Task: estimate the GGA-PBE result for Y2Ru2GeSi in Pmn21, No. 31.
Answer: formation energy -0.76 eV per atom